DFT results

monoclinic P21/c HfO2 co-doped with Sc (12.5%) and Nb (12.5%) on the cation sublattice, stress-free, Hf24Sc4Nb4O64 SQS supercell, one configuration by HSE06 (remark: not checked against measurements) => mean optical permittivity 4.43
Si–O bond-breaking reaction between the F⁻ ion and Si(OH)F2-OH under aqueous conditions, 3 additional explicit H₂O, etchant at 1 mol L⁻¹, associative reaction path by r2SCAN-D4/SMD//B3LYP-D4 (remark: this method missed its lab check) => Gibbs energy of the third intermediate relative to the separated reactants (adduct, 25 °C) 19.3 kJ/mol, Gibbs energy of the fourth transition state relative to the separated reactants (Si-O breaks, 25 °C) 22.9 kJ/mol
non-crystalline InGaZnO4, O atom (neighbours Ga at 1.83 Å (which has 4 O), Ga at 1.90 Å (3 O), Zn at 1.93 Å (4 O); 3.5 Å from the defect) at an O vacancy holding one H (charge -1; as H on metal; the missing O was bonded to 2 Ga and 1 Zn; nearest metals Zn at 1.6 Å, Ga at 1.8 Å, Ga at 1.9 Å, Zn at 3.2 Å and In at 3.3 Å) by r2SCAN (remark: such values missed their lab check; a learned potential made the glass; it may ionize in a larger cell; metals trap two of the electrons, and in HSE06 such forms are almost never as stable as charge +1) => quadrupole coupling C_Q of ¹⁷O 4.08 MHz, field-gradient asymmetry η 0.25
a-In–Ga–Zn–O with cation ratio In:Ga:Zn = 5:1:3, O atom (of a hydroxyl; neighbours Zn at 2.03 Å (which has 4 O), Zn at 2.08 Å (4 O), In at 2.28 Å (6 O); H at 0.996 Å; 1.0 Å from the defect) at interstitial H (charge +1; as a hydroxyl; nearest metals Zn at 2.3 Å, Zn at 2.6 Å, In at 2.6 Å, In at 2.6 Å and Ga at 2.8 Å) by r2SCAN (remark: such values missed their lab check; a learned potential made the glass) => quadrupole coupling C_Q of ¹⁷O -4.15 MHz, field-gradient asymmetry η 0.39
iridium (Ir) (Fm-3m), interstitial-substitutional N-O pair, with O replacing Ir and displaced from the ideal lattice site,, 108-atom host supercell, solutes separated by 5.10 Å, no host atom adjacent to both, 4 iridium atoms around N and 3 around O by PBEsol on rescaled r2SCAN geometries (remark: not checked against measurements; may include binding to the vacancy beside O; the interaction reaches far, so further shells and periodic images may matter) => binding energy (positive if they attract) 0.256 eV
Si–C bond cleavage in the SiC or SiCO cluster model Si(OH)3-CH2SiH3 by F⁻ in aqueous solution, 6 additional explicit H₂O, etchant at 1 mol L⁻¹, associative reaction path by LC-ωPBE-D3(BJ)/SMD//B3LYP-D4 (remark: this method missed its lab check) => Gibbs energy of the reactant complex relative to the separated reactants (25 °C) 2.4 kJ/mol, Gibbs energy of the first transition state relative to the separated reactants (Si-F forms, 25 °C) 51.9 kJ/mol, Gibbs energy of the intermediate relative to the separated reactants (adduct, 25 °C) 40.5 kJ/mol, Gibbs energy of the second transition state relative to the separated reactants (Si-C breaks and H transfer, 25 °C) 145.8 kJ/mol, Gibbs energy of the product complex relative to the separated reactants (25 °C) -59.8 kJ/mol
clean (110) surface of molybdenum in comparison with amorphous SiO2 bearing 4.1 OH per square nanometer, initial uptake of tricarbonyl(cycloheptatriene)molybdenum after the inhibitor (dimethylamino)trimethylsilane (100 Pa; a layer with a one-molecule gap in each cell wherever it stays), under 10 Pa of precursor by transition-state theory on r2SCAN+rVV10 (no better than guessing on published processes) (remark: this method missed its lab check on sticking probabilities; first steps on ideal surfaces, not a film's selectivity; one patch of a glass that a learned potential made; the limits are for a further step that takes 1 s or no time; the slab has a lower form; this approach missed its lab check on selectivity; uptake on Mo(110) may be too high; uptake on SiO2 is rough) => lower limit of log10 of the uptake rate on Mo(110) over that on SiO2 (150 °C) 13.4, lower limit of log10 of the uptake rate on Mo(110) over that on SiO2 (250 °C) 11.9, upper limit of log10 of the uptake rate on Mo(110) over that on SiO2 (150 °C) 16.3, upper limit of log10 of the uptake rate on Mo(110) over that on SiO2 (250 °C) 16.6
adsorbed AlCl on the Al-terminated (001) surface of θ-CuAl2, slab area 1.46 × 10⁻¹⁴ cm² per cell by optB88-vdW//rev-vdW-DF2 (remark: not checked against measurements; lies above a mixture of thinner and denser layers in rev-vdW-DF2) => mean adsorption energy per adsorbate (negative if bound) (5.5 per nm²) -1.82 eV, mean adsorption energy per adsorbate (negative if bound) (6.8 per nm²) -1.80 eV
fluorinated β-Ga2O3(010), with 2.9 terminal F and 8.7 bridging F per nm², etch step *GaF2 + HF(g) → *GaF2-F + H (on 1 F) (HF splitting its H-F bond), at a site with one Ga that starts bonded to F at 1.75, F at 1.99, O at 1.87, O at 1.87 and O at 2.05 Å, 1.37 nm² cell by r2SCAN+rVV10 (remark: the path only exchanges a proton, and ends with the molecule whole; the surface is metastable, as it has a lower form) => change in the cell's outward dipole (with the products adsorbed, from the surface before the step) 0.23 e Å
TiN(111), with a full layer of O in the places of the next N, and H on one O in three, carrying the product of Mo(CO)6 → Mo(CO)5* + CO, H2 adsorbed, 0.93 nm² cell by optB88-vdW//r2SCAN+rVV10 (remark: not checked against measurements; the precursor's own reaction is doubtful) => molecular adsorption energy (negative if bound) -0.14 eV
conversion of adsorbed AlI2 and adsorbed CoCl2 into adsorbed AlClI2 and adsorbed CoCl on Al/Co-terminated CoAl(110) by optB88-vdW//rev-vdW-DF2 (remark: the same calculation in rev-vdW-DF2 missed its lab check; a bond is so stretched that an adsorbate may be little more than its pieces; close to its periodic image, so may depend on the cell's size; only an estimate, as no saddle converged; further bonds break past the saddle; the top lies below the separated reactants or products) => activation barrier from the separately adsorbed reactants -0.15 eV
gaseous NbI2, name: niobium diiodide by CCSD(T)//ωB97X-D3(BJ) (remark: not checked against measurements; probably a little low, as the bonds to iodine come out too short) => vertical electron affinity 1.69 eV, anion vertical detachment energy 1.99 eV